binary-encounter-Bethe (BEB) theory on Hartree-Fock orbitals with an ωB97M-V threshold predicts that gaseous P(NHMe)3 (name: tris(methylamino)phosphine) (remark: this method missed its lab check) has a peak total electron-impact ionization cross section of 18.7 Å².
binary-encounter-Bethe (BEB) theory on G0W0 levels//ωB97X-D3(BJ) gives gaseous GeCl2(OMe2) (name: dichloro(dimethyl ether)germanium) (remark: this method missed its lab check) a peak total electron-impact ionization cross section of 18.6 Å².
binary-encounter-Bethe (BEB) theory on G0W0 levels//ωB97X-D3(BJ) gives gaseous CuF2 (name: copper difluoride) (remark: not checked against measurements) a peak total electron-impact ionization cross section of 5.67 Å² and an electron energy at the peak of the ionization cross section of 126 eV.
binary-encounter-Bethe (BEB) theory on G0W0 levels//ωB97X-D3(BJ) predicts that gaseous Hf(NMe2)(OEt) (name: (dimethylamido)(ethoxo)hafnium) (remark: not checked against measurements) has a peak total electron-impact ionization cross section of 22.5 Å² and an electron energy at the peak of the ionization cross section of 68 eV.
binary-encounter-Bethe (BEB) theory on Hartree-Fock orbitals with an ωB97M-V threshold gives gaseous Al2Me6 (name: trimethylaluminium dimer) (remark: this method missed its lab check) a peak total electron-impact ionization cross section of 23.7 Å².
binary-encounter-Bethe (BEB) theory on G0W0 levels//ωB97X-D3(BJ) predicts that gaseous tBuCl (name: tert-butyl chloride) (remark: this method missed its lab check) has a peak total electron-impact ionization cross section of 15.0 Å².
binary-encounter-Bethe (BEB) theory on G0W0 levels//ωB97X-D3(BJ) predicts that gaseous Hf(CH2Ph)Cl3 (name: (benzyl)trichlorohafnium) (remark: not checked against measurements) has a peak total electron-impact ionization cross section of 31.0 Å² and an electron energy at the peak of the ionization cross section of 70 eV.
binary-encounter-Bethe (BEB) theory on G0W0 levels//ωB97X-D3(BJ) gives gaseous C6H5Cl (name: chlorobenzene) (remark: this method missed its lab check) a peak total electron-impact ionization cross section of 17.0 Å².
binary-encounter-Bethe (BEB) theory on Hartree-Fock orbitals with an ωB97M-V threshold gives gaseous AlMe2(OSiH3) (name: dimethyl(siloxo)aluminium) (remark: this method missed its lab check) a peak total electron-impact ionization cross section of 13.9 Å².
binary-encounter-Bethe (BEB) theory on G0W0 levels//ωB97X-D3(BJ) gives gaseous Mo(OH)3 (name: trihydroxomolybdenum) (remark: not checked against measurements) a peak total electron-impact ionization cross section of 11.9 Å² and an electron energy at the peak of the ionization cross section of 84 eV.
binary-encounter-Bethe (BEB) theory on Hartree-Fock orbitals with an ωB97M-V threshold gives gaseous Bi(OH)3 (name: trihydroxobismuth) (remark: this method missed its lab check) a peak total electron-impact ionization cross section of 8.99 Å².
binary-encounter-Bethe (BEB) theory on Hartree-Fock orbitals with an ωB97M-V threshold predicts that gaseous InMe2(OiPr) (name: isopropoxodimethylindium) (remark: this method missed its lab check) has a peak total electron-impact ionization cross section of 20.0 Å².
binary-encounter-Bethe (BEB) theory on G0W0 levels//ωB97X-D3(BJ) gives gaseous In(MeCp)Me (name: methyl(methylcyclopentadienyl)indium) (remark: this method missed its lab check) a peak total electron-impact ionization cross section of 23.8 Å².
binary-encounter-Bethe (BEB) theory on G0W0 levels//ωB97X-D3(BJ) gives gaseous CH2(SiH3)2 (name: 1,3-disilapropane) (remark: this method missed its lab check) a peak total electron-impact ionization cross section of 11.9 Å².
binary-encounter-Bethe (BEB) theory on G0W0 levels//ωB97X-D3(BJ) predicts that gaseous Hf(NH2)(NMe2) (name: amido(dimethylamido)hafnium) (remark: not checked against measurements) has a peak total electron-impact ionization cross section of 18.0 Å² and an electron energy at the peak of the ionization cross section of 64 eV.
binary-encounter-Bethe (BEB) theory on G0W0 levels//ωB97X-D3(BJ) predicts that gaseous CoCp(N2) (name: (cyclopentadienyl)(dinitrogen)cobalt) (remark: not checked against measurements) has a peak total electron-impact ionization cross section of 19.4 Å² and an electron energy at the peak of the ionization cross section of 84 eV.
binary-encounter-Bethe (BEB) theory on G0W0 levels//ωB97X-D3(BJ) gives gaseous Pt(O2CH) (name: (formato)platinum) (remark: not checked against measurements) a peak total electron-impact ionization cross section of 13.1 Å² and an electron energy at the peak of the ionization cross section of 80 eV.
binary-encounter-Bethe (BEB) theory on G0W0 levels//ωB97X-D3(BJ) predicts that gaseous SnF(NH2)3 (name: triamidofluorotin) (remark: this method missed its lab check) has a peak total electron-impact ionization cross section of 12.8 Å².
binary-encounter-Bethe (BEB) theory on Hartree-Fock orbitals with an ωB97M-V threshold gives gaseous TeO(OH) (name: hydroxooxotellurium) (remark: this method missed its lab check) a peak total electron-impact ionization cross section of 7.18 Å².
binary-encounter-Bethe (BEB) theory on Hartree-Fock orbitals with an ωB97M-V threshold predicts that gaseous In(NCO) (name: (isocyanato)indium) (remark: this method missed its lab check) has a peak total electron-impact ionization cross section of 8.23 Å².
binary-encounter-Bethe (BEB) theory on G0W0 levels//ωB97X-D3(BJ) predicts that gaseous SiCl3(OtBu) (name: (tert-butoxy)trichlorosilane) (remark: this method missed its lab check) has a peak total electron-impact ionization cross section of 25.2 Å².
binary-encounter-Bethe (BEB) theory on Hartree-Fock orbitals with an ωB97M-V threshold predicts that gaseous SiF2BrI (name: bromodifluoroiodosilane) (remark: this method missed its lab check) has a peak total electron-impact ionization cross section of 12.0 Å².
binary-encounter-Bethe (BEB) theory on G0W0 levels//ωB97X-D3(BJ) predicts that gaseous GaMe(NMe2) (name: (dimethylamido)(methyl)gallium) (remark: this method missed its lab check) has a peak total electron-impact ionization cross section of 15.5 Å².
binary-encounter-Bethe (BEB) theory on Hartree-Fock orbitals with an ωB97M-V threshold predicts that gaseous Ge(dmamp) (name: (1-dimethylamino-2-methyl-2-propoxo)germanium) (remark: this method missed its lab check) has a peak total electron-impact ionization cross section of 22.7 Å².
binary-encounter-Bethe (BEB) theory on G0W0 levels//ωB97X-D3(BJ) predicts that gaseous GaH2Cl (name: chlorodihydridogallium) (remark: this method missed its lab check) has a peak total electron-impact ionization cross section of 7.29 Å².
binary-encounter-Bethe (BEB) theory on G0W0 levels//ωB97X-D3(BJ) gives gaseous YH(NEtMe)2 (name: bis(ethylmethylamido)hydridoyttrium) (remark: not checked against measurements) a peak total electron-impact ionization cross section of 29.3 Å² and an electron energy at the peak of the ionization cross section of 70 eV.
binary-encounter-Bethe (BEB) theory on Hartree-Fock orbitals with an ωB97M-V threshold gives gaseous SeCl(OtBu) (name: (tert-butoxo)chloroselenium) (remark: this method missed its lab check) a peak total electron-impact ionization cross section of 18.3 Å².
binary-encounter-Bethe (BEB) theory on Hartree-Fock orbitals with an ωB97M-V threshold predicts that gaseous Ge(vinyl)2 (name: divinylgermanium) (remark: this method missed its lab check) has a peak total electron-impact ionization cross section of 13.6 Å².
binary-encounter-Bethe (BEB) theory on Hartree-Fock orbitals with an ωB97M-V threshold predicts that gaseous CFI3 (name: fluorotriiodomethane) (remark: this method missed its lab check) has a peak total electron-impact ionization cross section of 17.1 Å².
binary-encounter-Bethe (BEB) theory on Hartree-Fock orbitals with an ωB97M-V threshold predicts that gaseous GeCl2(PH3) (name: dichloro(phosphine)germanium) (remark: this method missed its lab check) has a peak total electron-impact ionization cross section of 14.6 Å².
binary-encounter-Bethe (BEB) theory on G0W0 levels//ωB97X-D3(BJ) gives gaseous Nb(NtBu)(OH)2 (name: (tert-butylimido)dihydroxoniobium) (remark: not checked against measurements) a peak total electron-impact ionization cross section of 23.7 Å² and an electron energy at the peak of the ionization cross section of 76 eV.
binary-encounter-Bethe (BEB) theory on G0W0 levels//ωB97X-D3(BJ) gives gaseous Ga(O)Me (name: methyloxogallium) (remark: this method missed its lab check) a peak total electron-impact ionization cross section of 8.12 Å².